DFT results

| formula | symmetry | theory | result |
|---|---|---|---|
| LaMgPdSi2 | I-4m2 | r²SCAN | number of electrons in occupied 3p states per Si atom 3.2; normalized first moment of the occupied Si 3p projected density of states about EF -2.90 eV |
| C6H8N10S2Zn | P-1 | r2SCAN+rVV10 | number of electrons in occupied 3d states per Zn atom 9.9; occupied Zn 3d band centre relative to the VBM -5.66 eV; number of electrons in occupied 2p states per C atom 2.6; occupied C 2p band centre relative to the VBM -5.62 eV; number of electrons in occupied 2p states per N atom 3.5; occupied N 2p band centre relative to the VBM -5.06 eV |
| BaLaIr | R-3m | r2SCAN+rVV10 | number of electrons in occupied 5p states per Ba atom 5.9; normalized first moment of the occupied Ba 5p projected density of states about EF -13.84 eV; number of electrons in occupied 5d states per La atom 2.1; normalized first moment of the occupied La 5d projected density of states about EF -2.20 eV; number of electrons in occupied 4f states per La atom 0.2; normalized first moment of the occupied La 4f projected density of states about EF -2.19 eV |
| YCoGa | Pnma | r²SCAN | number of electrons in occupied 4p states per Ga atom 2.5; normalized first moment of the occupied Ga 4p projected density of states about EF -2.34 eV |
| FeRh3Pt12 | P4/mmm | r²SCAN | number of electrons in occupied 3d states per Fe atom 6.4; normalized first moment of the occupied Fe 3d projected density of states about EF -4.08 eV; number of electrons in occupied 4d states per Rh atom 8.2; normalized first moment of the occupied Rh 4d projected density of states about EF -2.57 eV; number of electrons in occupied 5d states per Pt atom 8.9; normalized first moment of the occupied Pt 5d projected density of states about EF -3.64 eV |
| Na3LiMo2O8·6H2O | R3c | r²SCAN | number of electrons in occupied 4d states per Mo atom 3.4; occupied Mo 4d band centre relative to the VBM -2.91 eV; number of electrons in occupied 2p states per O atom 4.9; occupied O 2p band centre relative to the VBM -1.85 eV; number of electrons in occupied 1s states per H atom 0.4; occupied H 1s band centre relative to the VBM -5.95 eV |
| Ta2Ni7 | C2/m | r²SCAN | number of electrons in occupied 5d states per Ta atom 4.1; normalized first moment of the occupied Ta 5d projected density of states about EF -3.09 eV; number of electrons in occupied 3d states per Ni atom 8.8; normalized first moment of the occupied Ni 3d projected density of states about EF -2.25 eV |
| HfPdGe | P-62m | r²SCAN | number of electrons in occupied 4p states per Ge atom 3.1; normalized first moment of the occupied Ge 4p projected density of states about EF -3.57 eV |
| K2(N3)Br | P4/mbm | r²SCAN | number of electrons in occupied 3p states per K atom 6.0; occupied K 3p band centre relative to the VBM -12.70 eV; number of electrons in occupied 2p states per N atom 3.3; occupied N 2p band centre relative to the VBM -4.17 eV; number of electrons in occupied 4p states per Br atom 5.8; occupied Br 4p band centre relative to the VBM -1.55 eV |
| RaThP2 | R-3m | r2SCAN+rVV10 | number of electrons in occupied 6d states per Th atom 2.4; number of electrons in occupied 5f states per Th atom 0.5; occupied Th 5f band centre relative to the VBM -0.74 eV; number of electrons in occupied 3p states per P atom 4.2; occupied P 3p band centre relative to the VBM -1.17 eV |
| MoNiSi | Pnma | r²SCAN | number of electrons in occupied 4d states per Mo atom 5.4; normalized first moment of the occupied Mo 4d projected density of states about EF -2.95 eV; number of electrons in occupied 3d states per Ni atom 8.9; normalized first moment of the occupied Ni 3d projected density of states about EF -2.62 eV; number of electrons in occupied 3p states per Si atom 2.9; normalized first moment of the occupied Si 3p projected density of states about EF -4.50 eV |
| Ag2GaSbS4 | Pmn21 | r²SCAN | number of electrons in occupied 4d states per Ag atom 9.8; occupied Ag 4d band centre relative to the VBM -2.89 eV; number of electrons in occupied 4s states per Ga atom 1.0; occupied Ga 4s band centre relative to the VBM -8.11 eV; number of electrons in occupied 4p states per Ga atom 1.7; number of electrons in occupied 5s states per Sb atom 1.8 |
| HfTaNb4 | C2/m | r²SCAN | number of electrons in occupied 5d states per Hf atom 3.0; normalized first moment of the occupied Hf 5d projected density of states about EF -1.59 eV; number of electrons in occupied 5d states per Ta atom 3.9; normalized first moment of the occupied Ta 5d projected density of states about EF -1.65 eV; number of electrons in occupied 4d states per Nb atom 4.3; normalized first moment of the occupied Nb 4d projected density of states about EF -1.63 eV |
| K3Na3SnI8 | R-3m | r2SCAN+rVV10 | number of electrons in occupied 3p states per K atom 6.0; occupied K 3p band centre relative to the VBM -13.26 eV; number of electrons in occupied 5s states per Sn atom 2.0; occupied Sn 5s band centre relative to the VBM -5.16 eV; number of electrons in occupied 5p states per Sn atom 1.7; number of electrons in occupied 5p states per I atom 5.6 |
| Y3NiRh2 | P4/mmm | r²SCAN | number of electrons in occupied 4d states per Y atom 2.1; normalized first moment of the occupied Y 4d projected density of states about EF -2.45 eV; number of electrons in occupied 3d states per Ni atom 8.9; normalized first moment of the occupied Ni 3d projected density of states about EF -1.79 eV; number of electrons in occupied 4d states per Rh atom 8.4; normalized first moment of the occupied Rh 4d projected density of states about EF -2.52 eV |
| SnPO4 | P21/c | r²SCAN | number of electrons in occupied 5s states per Sn atom 1.2; occupied Sn 5s band centre relative to the VBM -4.41 eV; number of electrons in occupied 5p states per Sn atom 0.9; occupied Sn 5p band centre relative to the VBM -4.95 eV; number of electrons in occupied 3p states per P atom 1.0; occupied P 3p band centre relative to the VBM -5.80 eV |
| Pd7AgTe2 | I4/mmm | r²SCAN | number of electrons in occupied 4d states per Pd atom 9.3; normalized first moment of the occupied Pd 4d projected density of states about EF -2.76 eV; number of electrons in occupied 4d states per Ag atom 9.9; normalized first moment of the occupied Ag 4d projected density of states about EF -4.11 eV; number of electrons in occupied 5s states per Te atom 1.7; normalized first moment of the occupied Te 5s projected density of states about EF -12.73 eV |
| AgCdSb | F-43m | r2SCAN+rVV10 | number of electrons in occupied 5p states per Sb atom 4.1; normalized first moment of the occupied Sb 5p projected density of states about EF -2.95 eV |
| C14 Laves phase TaCo2 | - | r²SCAN | number of electrons in occupied 5d states per Ta atom 4.2; normalized first moment of the occupied Ta 5d projected density of states about EF -2.56 eV; number of electrons in occupied 3d states per Co atom 7.7; normalized first moment of the occupied Co 3d projected density of states about EF -2.78 eV |
| ordered Rb0.5K0.5PbBi | Imm2 | r2SCAN+rVV10 | number of electrons in occupied 6p states per Pb atom 2.4; normalized first moment of the occupied Pb 6p projected density of states about EF -2.23 eV; number of electrons in occupied 6s states per Bi atom 1.8; normalized first moment of the occupied Bi 6s projected density of states about EF -10.66 eV; number of electrons in occupied 6p states per Bi atom 3.5; normalized first moment of the occupied Bi 6p projected density of states about EF -2.15 eV |
| Tm2Cu(SO4)2(TeO3)2 | P-1 | r2SCAN+U | number of electrons in occupied 5p states per Te atom 1.9; occupied Te 5p band centre relative to the VBM -3.99 eV; number of electrons in occupied 3p states per S atom 1.2; occupied S 3p band centre relative to the VBM -6.60 eV; number of electrons in occupied 2p states per O atom 4.9; occupied O 2p band centre relative to the VBM -2.94 eV |
| Tl4VSe4 | I-42m | r2SCAN+rVV10 | number of electrons in occupied 6s states per Tl atom 1.8; normalized first moment of the occupied Tl 6s projected density of states about EF -5.51 eV; number of electrons in occupied 6p states per Tl atom 1.0; number of electrons in occupied 3d states per V atom 3.7; normalized first moment of the occupied V 3d projected density of states about EF -2.41 eV; number of electrons in occupied 4p states per Se atom 4.5 |
| HfCr4Al | F-43m | r²SCAN | number of electrons in occupied 5d states per Hf atom 3.1; normalized first moment of the occupied Hf 5d projected density of states about EF -2.07 eV; number of electrons in occupied 3d states per Cr atom 5.1; normalized first moment of the occupied Cr 3d projected density of states about EF -2.09 eV; number of electrons in occupied 3p states per Al atom 2.5; normalized first moment of the occupied Al 3p projected density of states about EF -3.04 eV |
| LaPtF7 | P21/c | r²SCAN | number of electrons in occupied 2p states per F atom 5.5; occupied F 2p band centre relative to the VBM -3.22 eV |
| Ba2Au3Zn4Sn | P-4m2 | r²SCAN | number of electrons in occupied 5p states per Ba atom 6.0; normalized first moment of the occupied Ba 5p projected density of states about EF -13.78 eV; number of electrons in occupied 5d states per Au atom 9.8; normalized first moment of the occupied Au 5d projected density of states about EF -4.73 eV; number of electrons in occupied 3d states per Zn atom 10; normalized first moment of the occupied Zn 3d projected density of states about EF -7.51 eV |
| Y2Au5Al3 | Cmc21 | r²SCAN | number of electrons in occupied 4d states per Y atom 2.2; normalized first moment of the occupied Y 4d projected density of states about EF -2.78 eV; number of electrons in occupied 5d states per Au atom 9.6; normalized first moment of the occupied Au 5d projected density of states about EF -5.23 eV; number of electrons in occupied 3p states per Al atom 2.5; normalized first moment of the occupied Al 3p projected density of states about EF -3.40 eV |
| C7H10F6O3 | P21 | r2SCAN+rVV10 | number of electrons in occupied 2p states per C atom 2.4; occupied C 2p band centre relative to the VBM -4.98 eV; number of electrons in occupied 1s states per H atom 0.6; occupied H 1s band centre relative to the VBM -4.71 eV; number of electrons in occupied 2p states per O atom 4.8; occupied O 2p band centre relative to the VBM -3.14 eV |
| SnP3 | R-3m | r²SCAN | number of electrons in occupied 5s states per Sn atom 1.6; normalized first moment of the occupied Sn 5s projected density of states about EF -7.16 eV; number of electrons in occupied 5p states per Sn atom 2.1; normalized first moment of the occupied Sn 5p projected density of states about EF -4.63 eV; number of electrons in occupied 3p states per P atom 3.4; normalized first moment of the occupied P 3p projected density of states about EF -4.53 eV |
| C12H32Br2CoO10 | P-1 | r2SCAN+rVV10 | number of electrons in occupied 3d states per Co atom 7.3; occupied Co 3d band centre relative to the VBM -1.76 eV; number of electrons in occupied 1s states per H atom 0.6; occupied H 1s band centre relative to the VBM -6.47 eV; number of electrons in occupied 2p states per C atom 2.7; occupied C 2p band centre relative to the VBM -6.51 eV |
| NaCoRhF6 | P312 | r2SCAN+U | number of electrons in occupied 3d states per Co atom 7.1; occupied Co 3d band centre relative to the VBM -2.53 eV; number of electrons in occupied 4d states per Rh atom 7.1; occupied Rh 4d band centre relative to the VBM -1.80 eV; number of electrons in occupied 2p states per F atom 5.6; occupied F 2p band centre relative to the VBM -4.40 eV |
| SrMg4In | Pmma | r²SCAN | number of electrons in occupied 5s states per In atom 1.7; normalized first moment of the occupied In 5s projected density of states about EF -5.92 eV; number of electrons in occupied 5p states per In atom 4.0; normalized first moment of the occupied In 5p projected density of states about EF -2.26 eV |
| Ta5Nb6Rh | Cmmm | r²SCAN | number of electrons in occupied 5d states per Ta atom 4.0; normalized first moment of the occupied Ta 5d projected density of states about EF -1.73 eV; number of electrons in occupied 4d states per Nb atom 4.3; normalized first moment of the occupied Nb 4d projected density of states about EF -1.89 eV; number of electrons in occupied 4d states per Rh atom 8.1; normalized first moment of the occupied Rh 4d projected density of states about EF -3.15 eV |